Computed values

crystal & space group & functional & E_f [eV per atom] \\
\hline
LiCuGeS₃ & P2₁/m & r2SCAN+rVV10 & -0.64 \\
Ba₂PtSb₃ & Fmmm & r2SCAN+rVV10 & -0.94 \\
CsLiCu₂Cl₄ & I222 & r2SCAN+rVV10 & -1.41 \\
Pb₂SbBr & R3̄m & r2SCAN+rVV10 & -0.43 \\
CaYSi₂ & Amm2 & r2SCAN & -0.71 \\
NaIn2WF8 & C2/m & r2SCAN+U & -2.50 \\
Hf6P2S & C2/m & r2SCAN & -1.05 \\
Rb2U2TiS6 & C2/m & r2SCAN+rVV10 & -1.71 \\
Pd₃Pt₂In₄ & C2/m & r2SCAN & -0.52 \\
Ti₂Ni₉Al & P4/mmm & r2SCAN & -0.46 \\
Au4InSb3 & Cmmm & r2SCAN & -0.07 \\
C10H12N6O2 & P21/c & r2SCAN+rVV10 & -0.14 \\
Sr₂Au₃Zn₄Bi & P4̄m2 & r2SCAN & -0.49 \\
Ag₂NiTi₂S₆ & P3̄1m & r2SCAN & -0.91 \\
LaSc₂ & C2/m & r2SCAN & 0.08 \\
BaSrHgSb2 & Cmc21 & r2SCAN+rVV10 & -1.02 \\
La₂RhPd₃As₄ & P4̄m2 & r2SCAN & -0.99 \\
FeNi₂Zn & Pmmm & r2SCAN & -0.14 \\
La3Cu2S6 & I4/mmm & r2SCAN & -1.74 \\
ScFe₂Pd₉ & P4/mmm & r2SCAN & -0.38 \\
BaGaAs₂ & C2/c & r2SCAN+rVV10 & -0.81 \\
C₆H₄N₄O₃Zn & P2₁/c & r2SCAN+rVV10 & -0.21 \\
TiTa₅Mn₄ & P4/mmm & r2SCAN & -0.09 \\
PrOs₄B₄ & P4₂/n & r2SCAN & -0.42 \\
Ti₅Ga₂Al & I4/mmm & r2SCAN & -0.40 \\
LiBaNiF₆ & Cc & r2SCAN+U & -2.96 \\
Mg₂FeO₃ & P1̄ & r2SCAN+U & -2.50 \\
Ra₃SeS₂ & P3̄m1 & r2SCAN+rVV10 & -2.27 \\
Sr5AuZn2 & I4/mcm & r2SCAN & -0.30 \\
RbBe2MnCl8 & P-1 & r2SCAN+U+rVV10 & -1.59 \\
BaPd₂Zn₉ & I4₁/amd & r2SCAN & -0.35 \\
NaLiSnAs₂ & C2/m & r2SCAN+rVV10 & -0.45 \\